At the r2SCAN+rVV10 level, SiHMe3 adsorbed on bare GaAs(110) (coverage 0.74 per nm², intact) shows a shortest H_ads–Ga_surf bond distance of 1.92 Å, a largest change in Si-H bond length on adsorption of 0.056 Å and a largest change in Si-C bond length on adsorption of -0.011 Å.